First-principles data

r2SCAN predicts that Ti₂GeSi₃ [#20] has a one-dimensional rms displacement of Ti atoms at 0 K of 0.038 Å, a one-dimensional rms displacement of Ge atoms at 0 K of 0.039 Å and a one-dimensional rms displacement of Si atoms at 0 K of 0.049 Å.
r2SCAN+rVV10 predicts that Nb₃Te₄ [#176] has a one-dimensional rms displacement of Nb atoms at 0 K of 0.036 Å and a one-dimensional rms displacement of Te atoms at 0 K of 0.035 Å.
r2SCAN predicts that Al₂SiO₄F₂ [#62] has a one-dimensional rms displacement of Al atoms at 0 K of 0.041 Å, a one-dimensional rms displacement of Si atoms at 0 K of 0.037 Å, a one-dimensional rms displacement of O atoms at 0 K of 0.049 Å and a one-dimensional rms displacement of F atoms at 0 K of 0.054 Å.
r2SCAN gives Li2TaNbO4 [P-6m2] a one-dimensional rms displacement of Li atoms at 0 K of 0.087 Å, a one-dimensional rms displacement of Ta atoms at 0 K of 0.023 Å, a one-dimensional rms displacement of Nb atoms at 0 K of 0.028 Å and a one-dimensional rms displacement of O atoms at 0 K of 0.049 Å.
r2SCAN predicts that BaSiO₃ [#19] has a one-dimensional rms displacement of Ba atoms at 0 K of 0.040 Å, a one-dimensional rms displacement of Si atoms at 0 K of 0.044 Å and a one-dimensional rms displacement of O atoms at 0 K of 0.064 Å.
r2SCAN predicts that MgGe(PO4)2 [C2/m] has a one-dimensional rms displacement of Mg atoms at 0 K of 0.056 Å, a one-dimensional rms displacement of Ge atoms at 0 K of 0.033 Å, a one-dimensional rms displacement of P atoms at 0 K of 0.037 Å and a one-dimensional rms displacement of O atoms at 0 K of 0.053 Å.
r2SCAN gives double perovskite IrZnLa₂O₆ a one-dimensional rms displacement of La atoms at 0 K of 0.034 Å, a one-dimensional rms displacement of Zn atoms at 0 K of 0.041 Å, a one-dimensional rms displacement of Ir atoms at 0 K of 0.026 Å and a one-dimensional rms displacement of O atoms at 0 K of 0.058 Å.
r2SCAN+U predicts that Na2Mn(SO4)2·4H2O [P21/c] has a one-dimensional rms displacement of Na atoms at 0 K of 0.070 Å, a one-dimensional rms displacement of Mn atoms at 0 K of 0.049 Å, a one-dimensional rms displacement of H atoms at 0 K of 0.138 Å, a one-dimensional rms displacement of S atoms at 0 K of 0.047 Å and a one-dimensional rms displacement of O atoms at 0 K of 0.069 Å.
r2SCAN+U predicts that MgCoSnO4 [Imma] has a one-dimensional rms displacement of Mg atoms at 0 K of 0.049 Å, a one-dimensional rms displacement of Co atoms at 0 K of 0.040 Å, a one-dimensional rms displacement of Sn atoms at 0 K of 0.030 Å and a one-dimensional rms displacement of O atoms at 0 K of 0.053 Å.
r2SCAN predicts that IrSnS [#14] has a one-dimensional rms displacement of Sn atoms at 0 K of 0.033 Å, a one-dimensional rms displacement of Ir atoms at 0 K of 0.028 Å and a one-dimensional rms displacement of S atoms at 0 K of 0.045 Å.
r2SCAN predicts that La2MoSiO8 [P21/c] has a one-dimensional rms displacement of La atoms at 0 K of 0.034 Å, a one-dimensional rms displacement of Mo atoms at 0 K of 0.036 Å, a one-dimensional rms displacement of Si atoms at 0 K of 0.041 Å and a one-dimensional rms displacement of O atoms at 0 K of 0.061 Å.
r2SCAN gives wurtz-stannite SnCdCu₂S₄ a one-dimensional rms displacement of Cu atoms at 0 K of 0.055 Å, a one-dimensional rms displacement of Cd atoms at 0 K of 0.046 Å, a one-dimensional rms displacement of Sn atoms at 0 K of 0.039 Å and a one-dimensional rms displacement of S atoms at 0 K of 0.052 Å.
r2SCAN+rVV10 predicts that TaSe3 [P21/m] has a one-dimensional rms displacement of Ta atoms at 0 K of 0.030 Å and a one-dimensional rms displacement of Se atoms at 0 K of 0.039 Å.
r2SCAN gives Gd3Sc5O12 [Ia-3d] a one-dimensional rms displacement of Gd atoms at 0 K of 0.033 Å, a one-dimensional rms displacement of Sc atoms at 0 K of 0.041 Å and a one-dimensional rms displacement of O atoms at 0 K of 0.058 Å.
r2SCAN+U gives ilmenite-type MnSnO3 [R-3] a one-dimensional rms displacement of Mn atoms at 0 K of 0.044 Å, a one-dimensional rms displacement of Sn atoms at 0 K of 0.031 Å and a one-dimensional rms displacement of O atoms at 0 K of 0.054 Å.
r2SCAN predicts that Zn2Ga2O5 [R3m] has a one-dimensional rms displacement of Zn atoms at 0 K of 0.041 Å, a one-dimensional rms displacement of Ga atoms at 0 K of 0.038 Å and a one-dimensional rms displacement of O atoms at 0 K of 0.053 Å.
r2SCAN+U gives MnNiCa₃O₆ [#167] a one-dimensional rms displacement of Ca atoms at 0 K of 0.046 Å, a one-dimensional rms displacement of Ni atoms at 0 K of 0.042 Å, a one-dimensional rms displacement of Mn atoms at 0 K of 0.034 Å and a one-dimensional rms displacement of O atoms at 0 K of 0.056 Å.
r2SCAN gives BaMn2Sn2 [I4/mmm] a one-dimensional rms displacement of Ba atoms at 0 K of 0.040 Å, a one-dimensional rms displacement of Mn atoms at 0 K of 0.050 Å and a one-dimensional rms displacement of Sn atoms at 0 K of 0.040 Å.
r2SCAN+U gives RbVF₄·2H₂O [#15] a one-dimensional rms displacement of Rb atoms at 0 K of 0.058 Å, a one-dimensional rms displacement of V atoms at 0 K of 0.046 Å, a one-dimensional rms displacement of O atoms at 0 K of 0.071 Å, a one-dimensional rms displacement of H atoms at 0 K of 0.131 Å and a one-dimensional rms displacement of F atoms at 0 K of 0.072 Å.
r2SCAN predicts that Ca₄Si₂O₇F₂ [#14] has a one-dimensional rms displacement of Ca atoms at 0 K of 0.048 Å, a one-dimensional rms displacement of Si atoms at 0 K of 0.042 Å, a one-dimensional rms displacement of O atoms at 0 K of 0.061 Å and a one-dimensional rms displacement of F atoms at 0 K of 0.061 Å.
r2SCAN gives hexagonal LaO₃H₃ a one-dimensional rms displacement of La atoms at 0 K of 0.035 Å, a one-dimensional rms displacement of O atoms at 0 K of 0.067 Å and a one-dimensional rms displacement of H atoms at 0 K of 0.164 Å.
r2SCAN+rVV10 predicts that Pd₂MnO₆ [#162] has a one-dimensional rms displacement of Mn atoms at 0 K of 0.036 Å, a one-dimensional rms displacement of Pd atoms at 0 K of 0.030 Å and a one-dimensional rms displacement of O atoms at 0 K of 0.051 Å.
r2SCAN predicts that Ga₂MgGeO₆ [#15] has a one-dimensional rms displacement of Mg atoms at 0 K of 0.060 Å, a one-dimensional rms displacement of Ga atoms at 0 K of 0.038 Å, a one-dimensional rms displacement of Ge atoms at 0 K of 0.036 Å and a one-dimensional rms displacement of O atoms at 0 K of 0.055 Å.
r2SCAN predicts that GaSc₃O [#63] has a one-dimensional rms displacement of Sc atoms at 0 K of 0.044 Å, a one-dimensional rms displacement of Ga atoms at 0 K of 0.043 Å and a one-dimensional rms displacement of O atoms at 0 K of 0.056 Å.